Calculated properties

Q: What does r2SCAN+rVV10 give for amorphous zirconium hafnium oxide (Hf/(Zr+Hf) = 0.36) (remark: a learned potential made the glass)?
A: The specific heat capacity in the harmonic approximation at 500 K is 0.433 J/g·K and the specific heat capacity in the harmonic approximation at 600 K is 0.447 J/g·K.

Q: What does r2SCAN+rVV10 give for amorphous silicon-carbon-hydrogen (44 at.% Si, 21 at.% C and 35 at.% H, 1.864 g/cc) (remark: a learned potential made the glass; the alloy has partly unmixed)?
A: The specific heat capacity in the harmonic approximation at 100 K is 0.296 J/g·K, the specific heat capacity in the harmonic approximation at 150 K is 0.479 J/g·K, the specific heat capacity in the harmonic approximation at 200 K is 0.641 J/g·K, the specific heat capacity in the harmonic approximation at 250 K is 0.779 J/g·K, the specific heat capacity in the harmonic approximation at 300 K is 0.892 J/g·K and the specific heat capacity in the harmonic approximation at 400 K is 1.06 J/g·K.

Q: What does r2SCAN+rVV10 give for amorphous silicon magnesium boron oxynitride (Mg/(Si+Mg+B) = 0.27, B/(Si+Mg+B) = 0.14, N/(N+O) = 0.54) (remark: a learned potential made the glass)?
A: The specific heat capacity in the harmonic approximation at 500 K is 1.02 J/g·K and the specific heat capacity in the harmonic approximation at 600 K is 1.09 J/g·K.

Task: estimate the r2SCAN result for amorphous Co63B24Nb13 (remark: a learned potential made the glass).
Answer: specific heat capacity in the harmonic approximation at 500 K 0.451 J/g·K and specific heat capacity in the harmonic approximation at 600 K 0.460 J/g·K

Task: estimate the r2SCAN+rVV10 result for amorphous carbon-hydrogen (53 at.% C and 47 at.% H, 1.947 g/cc) (remark: a learned potential made the glass; the glass is under strong stress).
Answer: specific heat capacity in the harmonic approximation at 500 K 1.73 J/g·K and specific heat capacity in the harmonic approximation at 600 K 2.02 J/g·K

Q: What does r2SCAN give for amorphous Co-Ga-B (20 at.% Ga and 10 at.% B, balance Co) (remark: a learned potential made the glass; some cells are partly ordered)?
A: The specific heat capacity in the harmonic approximation at 500 K is 0.424 J/g·K and the specific heat capacity in the harmonic approximation at 600 K is 0.429 J/g·K.

Task: estimate the r2SCAN+rVV10 result for amorphous In0.91Si0.09O1.54 (remark: a learned potential made the glass).
Answer: specific heat capacity in the harmonic approximation at 500 K 0.433 J/g·K and specific heat capacity in the harmonic approximation at 600 K 0.447 J/g·K

Task: estimate the r2SCAN+rVV10 result for amorphous Si52La25Zr23 oxynitride with 12% N (remark: a learned potential made the glass).
Answer: specific heat capacity in the harmonic approximation at 100 K 0.194 J/g·K, specific heat capacity in the harmonic approximation at 150 K 0.292 J/g·K, specific heat capacity in the harmonic approximation at 200 K 0.369 J/g·K, specific heat capacity in the harmonic approximation at 250 K 0.430 J/g·K, specific heat capacity in the harmonic approximation at 300 K 0.479 J/g·K and specific heat capacity in the harmonic approximation at 400 K 0.548 J/g·K